Calculated properties

## O10SrV4 (No. 2), Pt_V center (site 3 of 4), site fraction 1/8
DFT (r2SCAN) results
net spin moment of the cell: 3 μB
largest spin moment on one atom: 0.640 μB

## Sr4FeSbO8 (Cmmm), As substituting for O (next to 1 Fe), 1 in 16
DFT (r2SCAN) results
remark: not the ground state
net spin moment of the cell: 9 μB
largest spin moment on one atom: 3.961 μB

## Na2O6SiTe (No. 146), neutral Si_Te center, 40-atom supercell
r2SCAN+D3(BJ) results
net spin moment of the cell: 2 μB
largest spin moment on one atom: 0.479 μB

## AgCuF6 (No. 149), neutral O_i center, 24-atom supercell
DFT (r2SCAN) results
net spin moment of the cell: 0.000 μB

## K2SrTa2O7 (I4/mmm), F substituting for O (site 1 of 3), 1 in 14
DFT (r2SCAN) results
remark: doubtful
net spin moment of the cell: 0.249 μB
largest spin moment on one atom: 0.055 μB

## MgMnO2 (No. 12), neutral Va_Mg center, 32-atom supercell
DFT-PBEsol results
net spin moment of the cell: 2 μB
largest spin moment on one atom: 4.141 μB

## Ca5As4P4 (C2/m), Sn substituting for As, 1 in 8
DFT (LDA) results
remark: doubtful
net spin moment of the cell: 0.329 μB
largest spin moment on one atom: 0.100 μB

## Al2As7In5 (No. 119), Cd_In center (site 3 of 3), site fraction 1/10
DFT (LDA) results
remark: doubtful: the moment doesn't fit the electron count, so bands are partly filled on this k-mesh
net spin moment of the cell: 0.505 μB
largest spin moment on one atom: 0.046 μB

## Na2MnSnBr6 (R3), neutral Na-on-Sn antisite, 40-atom cell
MS1 results
net spin moment of the cell: 19 μB
largest spin moment on one atom: 4.473 μB

## CFKMnO3 (No. 188), Cr_Mn center, site fraction 1/6
DFT (r2SCAN) results
remark: not the ground state
net spin moment of the cell: 29 μB
largest spin moment on one atom: 4.359 μB

## AlVO4 (aluminum vanadate) (No. 30), neutral Al_V center, 24-atom supercell
DFT (r2SCAN) results
net spin moment of the cell: 2 μB
largest spin moment on one atom: 0.528 μB

## CrGa6La2 (No. 225), neutral Va_La center, 36-atom supercell
DFT (r2SCAN) results
remark: not the ground state; doubtful
net spin moment of the cell: 8.972 μB
largest spin moment on one atom: 2.752 μB

## GeS2Se2Sn (No. 156), P_Se center (next to 3 Ge), site fraction 1/8
r2SCAN+D3(BJ) results
net spin moment of the cell: 1 μB
largest spin moment on one atom: 0.396 μB

## Cd7Se3Te4 (No. 160), As_Te center (site 1 of 4), site fraction 1/12
MS1 results
remark: doubtful: the moment doesn't fit the electron count, so bands are partly filled on this k-mesh
net spin moment of the cell: 0.523 μB
largest spin moment on one atom: 0.062 μB

## ordered Cd0.5Zn0.5O (No. 156), neutral Va_Cd center (site 1 of 3), 36-atom supercell
DFT (r2SCAN) results
remark: doubtful: the moment doesn't fit the electron count, so bands are partly filled on this k-mesh
net spin moment of the cell: 1.751 μB
largest spin moment on one atom: 0.372 μB

## MgO5V2 (No. 63), Cu_V center, site fraction 1/12
DFT (r2SCAN) results
net spin moment of the cell: 10 μB
largest spin moment on one atom: 0.781 μB

## cubic tin dioxide (No. 205), Ir_Sn center, site fraction 1/8
DFT-PBEsol results
net spin moment of the cell: 1.031 μB
largest spin moment on one atom: 0.612 μB

## Mg2Sc3MnS8 (R-3m), neutral Sc vacancy, 28-atom cell
hybrid DFT (HSE06) results
net spin moment of the cell: 5 μB
largest spin moment on one atom: 3.637 μB

## Cd3PbSe2Te2 (No. 8), As_Te center (next to 4 Cd), site fraction 1/8
rev-vdW-DF2 results
remark: doubtful
net spin moment of the cell: 0.333 μB
largest spin moment on one atom: 0.025 μB

## Au3O6Sc (No. 2), P_O center (site 2 of 3), 5.56% P doping
r2SCAN+rVV10 results
net spin moment of the cell: 1 μB
largest spin moment on one atom: 0.353 μB

## Al3Ga4P3Sb4 (No. 160), Si_P center (site 3 of 3), 16.7% Si doping
DFT (r2SCAN) results
remark: doubtful
net spin moment of the cell: 0.114 μB
largest spin moment on one atom: 0.032 μB

## Al3O7P (No. 160), neutral Va_Al center, 33-atom supercell
PBEsol+D3 results
net spin moment of the cell: 3 μB
largest spin moment on one atom: 0.397 μB

## Al7As7InSb (No. 8), neutral Al_As center (site 1 of 7), 48-atom supercell
RS-DDH results
net spin moment of the cell: 2 μB
largest spin moment on one atom: 0.186 μB

## GeBi4Te7 (P-3m1), Ni substituting for Bi (site 2 of 2), 1 in 12
DFT-PBEsol results
remark: doubtful: the moment doesn't fit the electron count, so bands are partly filled on this k-mesh
net spin moment of the cell: 1.117 μB
largest spin moment on one atom: 0.561 μB